| formula | space group | case | functional | remark | result |
|---|---|---|---|---|---|
| CuAl | C2/m | 0.2 at.% excess Cu, cell with β = 125° | r2SCAN + dilute-defect thermodynamics | this method missed its lab check on diffusion in compounds | effective activation energy of Al vacancy diffusion along the c axis at 300 °C (formation + migration) 1.76 eV; effective activation energy of Cu vacancy diffusion along the c axis at 300 °C (formation + migration) 2.09 eV; Q_eff (Al interstitial, ∥ c, 300 °C), formation plus migration 2.39 eV; Q_eff (Cu interstitial, ∥ c, 300 °C), formation plus migration 1.89 eV |
| Al3Ti | I4/mmm, no. 139 | 0.2 at% Al above stoichiometry, D0_22 (tI8) polymorph | RPBE + dilute-defect thermodynamics | the same calculation in r2SCAN missed its lab check on diffusion in compounds | effective activation energy of Al vacancy diffusion along the c axis at 300 °C (formation + migration) 3.56 eV; total effective activation energy Q_c for diffusion parallel to the c axis by the Al antisite/vacancy defect pair at 300 °C, sum of formation and migration terms 4.28 eV; total effective activation energy Q_c for diffusion parallel to the c axis by the Ti antisite/vacancy defect pair at 300 °C, sum of formation and migration terms 6.28 eV; Q_eff (Al interstitial, ∥ c, 300 °C), formation plus migration 3.27 eV; Q_eff (Ti interstitial, ∥ c, 300 °C), formation plus migration 6.07 eV |
| Al3Cu2 | P-3m1, no. 164 | 0.2 at% Cu above stoichiometry | PBEsol + dilute-defect thermodynamics | the same calculation in r2SCAN missed its lab check on diffusion in compounds | effective activation energy of Al vacancy diffusion along the c axis at 300 °C (formation + migration) 1.17 eV; Q_eff (Al interstitial, ∥ c, 300 °C), formation plus migration 1.94 eV |
| AlRu | Pm-3m, no. 221 | 0.2 at% Al above stoichiometry | RPBE + dilute-defect thermodynamics | the same calculation in r2SCAN missed its lab check on diffusion in compounds; uses lower magnetic states in which it wasn't relaxed | effective activation energy for Al vacancy-mediated diffusion at 300 °C (formation + migration) 5.43 eV; effective activation energy for Ru vacancy-mediated diffusion at 300 °C (formation + migration) 2.85 eV; E_a = E_f + E_m for diffusion mediated by Al antisite-vacancy pairs at 300 °C, effective value 2.92 eV; E_a = E_f + E_m for diffusion mediated by Ru antisite-vacancy pairs at 300 °C, effective value 6.98 eV; effective activation energy for diffusion via the Ru interstitial at 300 °C (formation + migration) 5.62 eV |
| Cu3Al | Pmmn | 0.2 at.% excess Cu, with the a axis shorter than b | PBEsol + dilute-defect thermodynamics | the same calculation in r2SCAN missed its lab check on diffusion in compounds | effective activation energy of Al vacancy diffusion along the c axis at 300 °C (formation + migration) 5.65 eV; effective activation energy of Cu vacancy diffusion along the c axis at 300 °C (formation + migration) 2.09 eV; Q_eff (Cu interstitial, ∥ c, 300 °C), formation plus migration 3.33 eV |
| Al3Pt2 | P-3m1, no. 164 | 0.2 at% Al above stoichiometry | r2SCAN + dilute-defect thermodynamics | this method missed its lab check on diffusion in compounds | effective activation energy of Al vacancy diffusion along the c axis at 300 °C (formation + migration) 3.76 eV; Q_eff (Al interstitial, ∥ c, 300 °C), formation plus migration 1.43 eV |
| PdAl | P213 | 0.2 at.% excess Pd | RPBE + dilute-defect thermodynamics | the same calculation in r2SCAN missed its lab check on diffusion in compounds | effective activation energy for Al vacancy-mediated diffusion at 300 °C (formation + migration) 1.78 eV; effective activation energy for Pd vacancy-mediated diffusion at 300 °C (formation + migration) 3.95 eV; E_a = E_f + E_m for diffusion mediated by Al antisite-vacancy pairs at 300 °C, effective value 6.85 eV; E_a = E_f + E_m for diffusion mediated by Pd antisite-vacancy pairs at 300 °C, effective value 1.67 eV; total effective activation energy for diffusion by vacancy pairs (divacancies) at 300 °C, formation plus migration 3.58 eV; effective activation energy for diffusion via the Al interstitial at 300 °C (formation + migration) 4.23 eV |
| Al3V | I4/mmm, no. 139 | 0.2 at% V above stoichiometry, D0_22 (tI8) polymorph | r2SCAN + dilute-defect thermodynamics | this method missed its lab check on diffusion in compounds | effective activation energy of Al vacancy diffusion along the c axis at 300 °C (formation + migration) 2.88 eV |
| AlZr3 | Pm-3m, no. 221 | 0.2 at% Al above stoichiometry | PBEsol + dilute-defect thermodynamics | the same calculation in r2SCAN missed its lab check on diffusion in compounds | effective activation energy for Al vacancy-mediated diffusion at 300 °C (formation + migration) 5.15 eV; effective activation energy for Zr vacancy-mediated diffusion at 300 °C (formation + migration) 2.97 eV; E_a = E_f + E_m for diffusion mediated by Al antisite-vacancy pairs at 300 °C, effective value 2.85 eV; effective activation energy for diffusion via the Al interstitial at 300 °C (formation + migration) 3.45 eV; effective activation energy for diffusion via the Zr interstitial at 300 °C (formation + migration) 5.11 eV |
| AlZr | Cmcm, no. 63 | 0.2 at% Zr above stoichiometry | r2SCAN + dilute-defect thermodynamics | this method missed its lab check on diffusion in compounds | effective activation energy of Al vacancy diffusion along the c axis at 300 °C (formation + migration) 2.60 eV; effective activation energy of Zr vacancy diffusion along the c axis at 300 °C (formation + migration) 5.34 eV; total effective activation energy Q_c for diffusion parallel to the c axis by the Al antisite/vacancy defect pair at 300 °C, sum of formation and migration terms 7.75 eV; total effective activation energy Q_c for diffusion parallel to the c axis by the Zr antisite/vacancy defect pair at 300 °C, sum of formation and migration terms 2.11 eV; Q_eff (Al interstitial, ∥ c, 300 °C), formation plus migration 4.78 eV; Q_eff (Zr interstitial, ∥ c, 300 °C), formation plus migration 3.85 eV |
| RhAl | Pm-3m | 0.2 at.% excess Rh | r2SCAN + dilute-defect thermodynamics | this method missed its lab check on diffusion in compounds | effective activation energy for Al vacancy-mediated diffusion at 300 °C (formation + migration) 2.20 eV; effective activation energy for Rh vacancy-mediated diffusion at 300 °C (formation + migration) 5.26 eV; E_a = E_f + E_m for diffusion mediated by Al antisite-vacancy pairs at 300 °C, effective value 9.91 eV; E_a = E_f + E_m for diffusion mediated by Rh antisite-vacancy pairs at 300 °C, effective value 3.13 eV; total effective activation energy for diffusion by vacancy pairs (divacancies) at 300 °C, formation plus migration 3.98 eV; effective activation energy for diffusion via the Rh interstitial at 300 °C (formation + migration) 7.02 eV |
| Al3Zr4 | P6/mmm, no. 191 | 0.2 at% Zr above stoichiometry | PBEsol + dilute-defect thermodynamics | the same calculation in r2SCAN missed its lab check on diffusion in compounds | in-plane (⟂ c) effective diffusion activation energy at 300 °C, Al vacancy mechanism, including formation and migration terms 2.28 eV; effective activation energy for diffusion in the basal plane via the Zr antisite-vacancy pair at 300 °C (formation + migration) 2.34 eV; total effective activation energy for diffusion perpendicular to the c axis by vacancy pairs (divacancies) at 300 °C, formation plus migration 5.37 eV |
| AlRe2 | I4/mmm, no. 139 | 0.2 at% Re above stoichiometry | r2SCAN + dilute-defect thermodynamics | this method missed its lab check on diffusion in compounds | in-plane (⟂ c) effective diffusion activation energy at 300 °C, Al vacancy mechanism, including formation and migration terms 5.20 eV; effective activation energy for diffusion in the basal plane via the Al antisite-vacancy pair at 300 °C (formation + migration) 7.44 eV; effective activation energy for diffusion in the basal plane via the Re antisite-vacancy pair at 300 °C (formation + migration) 5.16 eV |